First-principles data

compound, space group, functional, result
Ag3C6CdKN6, No. 149, MS1, reciprocal of the direction-averaged inverse hole effective mass 1.083 mₑ
CsF6Fe, No. 148, MS1, reciprocal of the direction-averaged inverse hole effective mass 6.049 mₑ; largest atomic spin magnetic moment 2.364 Bohr magnetons